DFT results

| compound | case | method | remark | lowest segregation energy relative to the same kind of site in bulk MoSi<sub>2</sub> (negative if bound) [eV] |
|---|---|---|---|---|
| Ru substituting for Mo at the (112)[1-10] symmetric tilt grain boundary in C11b MoSi2 | 1.22 solute atoms per nm² | r²SCAN | not checked against measurements | -0.33 |